Within PBEsol+DMFT, RhYZn4 [F-43m] is found to have a largest persistent d-electron local moment in the paramagnet of 0.000 μ_B and a largest instantaneous d-shell magnetic moment of 1.124 μ_B.

S6Sn2Te [P-31m] was studied in PET-OMat-S+D3(BJ) (machine-learned potential), where its Hill shear modulus equals 18.13 GPa, its Young's modulus (Voigt–Reuss–Hill average) equals 45.42 GPa, its elastic tensor component C11 equals 107.3 GPa, its elastic tensor component C12 equals 32.15 GPa, its elastic tensor component C13 equals 13.10 GPa and its elastic tensor component C33 equals 23.42 GPa.

Within DFT-PBEsol, a neutral F interstitial in GeSi7C7Sn [Pmm2] (32-atom cell) is found to have an average DOS within approximately ±0.4 eV of the Fermi level of 0.066 states/eV per atom.

Within hybrid DFT (HSE06), the neutral point defect Va_La in a sheet of ClH2La (72-atom cell) (remark: doubtful: the cell's symmetry or starting geometry may have kept it from a lower structure) is found to have a valence band maximum below the vacuum level of 5.48 eV.

The point defect Li_Al in 211 MAX phase vanadium aluminium carbide (1 in 8) was studied in HISS, where its average DOS within approximately ±0.4 eV of the Fermi level equals 0.428 states/eV per atom.

The neutral point defect Sb_Ga (site 3 of 3) in AsGa6Sb5 [C2] (36-atom cell, from the pure elements) was studied in BEEF-vdW (remark: doubtful: it includes the strain energy of another functional's geometry), where its formation enthalpy equals 1.94 eV.

Within DFT (r2SCAN), the point defect Pb_In in InSn [P-6m2] (1 in 18) is found to have a substitution energy of 0.02 eV.

Within SG4, the (001) surface of Ba2Pb [Pnma] (5.3 Å film) is found to have a work function φ of 1.76 eV.

Within PBEsol+D3(BJ), the point defect Sn_Si in ordered Ge0.9Si0.1 [I-4] (1 in 4) is found to have a substitution energy of 0.19 eV.

Within DFT (r2SCAN), the (11-20) surface of BaIr [R-3m] (4.4 Å film) is found to have a computed band-gap energy of 0.00 eV.

Within DFT (r2SCAN), the neutral point defect O_i in ordered In0.125Ga0.875P0.625As0.375 [Pm] (32-atom cell, from the pure elements) is found to have a formation enthalpy of -1.09 eV.

A neutral Ag-on-Zr antisite in MgZrPdAg [F-43m] (32-atom cell) was studied in DFT (r2SCAN), where its average outward displacement of the defect's nearest neighbors equals 0.022 Å and its max. displacement of host atoms equals 0.104 Å.

Within DFT-PBEsol, the point defect Ga_Cr in CoCrCu2O4 [C2/m] (1 in 4) is found to have a substitution energy of 0.49 eV.

The point defect Bi_Cu in CuNi2O6Te [R3] (1 in 4) was studied in DFT-PBEsol, where its average DOS within approximately ±0.4 eV of the Fermi level equals 0.437 states/eV per atom, its spin polarization around the Fermi energy equals -38.10 %, its total magnetization of the cell equals 1.999 μ_B and its highest spin magnetic moment among all atomic sites equals 1.406 μ_B.

Within hybrid DFT (HSE06), ordered MgSe0.5S2.5 [C2/c] is found to have an average DOS within approximately ±0.4 eV of the Fermi level of 0.228 states/eV per atom.

Ag3Cu2Sc [Imm2] was studied in MS-PBEl, where its average DOS within approximately ±0.4 eV of the Fermi level equals 0.527 states/eV per atom.

Within DFT-PBEsol, Ge4SiTa3 [P-43m] is found to have a mean atomic volume of 23.9 Å3/atom.

Within v2-sregTM, a two-dimensional (2D) nanosheet of Cl4NaOOs [C2/m] (1 layer) (remark: doubtful) is found to have a magnetization M of 0.07 μ_B/atom.

Within hybrid DFT (HSE06), the (100) facet of sodium tetrathiotantalate [I-42m] (9.2 Å film) is found to have a mean nearest-neighbour distance of 2.411 Å, a film thickness (nucleus to nucleus) of 9.104 Å and a minimum atomic pair distance r_min of 2.234 Å.

Ag substituting for Zn in zinc-blende ZnSe [F-43m] (1 in 16) was studied in WC (remark: doubtful: it includes the strain energy of another functional's geometry), where its substitution energy equals 1.87 eV.

C2TaW [P-6m2] was studied in hybrid DFT (HSE06), where its computed band-gap energy equals 0.00 eV.

In substituting for Al in Rh6Al2B [Fm-3m] (1 in 8) was studied in optB88-vdW (remark: doubtful: it includes the strain energy of another functional's geometry), where its substitution energy equals 0.98 eV.

Zr substituting for Hf (site 1 of 2) in CaHf3N4 [P63/mmc] (5.56% Zr) was studied in r2SCAN+SOC, where its average DOS within approximately ±0.4 eV of the Fermi level equals 0.227 states/eV per atom.

AuLa2Ni2 [Cmmm] was studied in HSEsol, where its average DOS within approximately ±0.2 eV of the Fermi level equals 0.602 states/eV per atom.